Simulation summary

ordered HgSe0.5S0.5 [P-4m2] by DFT-PBEsol => theoretical density 7.833 g/cm^3, average nearest-neighbor distance ⟨dNN⟩ 2.582 angstrom, lattice parameter along the a axis 4.248 angstrom, cell parameter along the c axis 6.016 angstrom, Hg-site bond length averaged over the 4 nearest neighbours 2.603 angstrom
LuY3O6 [R3], (0001) in-plane biaxial strain of +3.6% by DFT (LDA) => directionally averaged hole effective mass (harmonic mean) 1.196 m_e
ordered In0.5AlGa0.5S3 [R3] by DFT (LDA) => lattice parameter along the a axis 6.142 angstrom, cell parameter along the c axis 16.53 angstrom, theoretical density 3.973 g/cm^3, average nearest-neighbor distance ⟨dNN⟩ 2.383 angstrom, d_min(Al–first shell) 2.365 angstrom, longest center-to-vertex distance in the Al coordination polyhedron 2.455 angstrom
MgZn3O4 [I-42m], +1.5% biaxial strain in the (100) plane by DFT-PBE => energy difference ΔE with respect to the unstrained lattice 1.566 meV atom⁻¹, mean in-plane stress σ∥ (positive = tensile) 1.407 GPa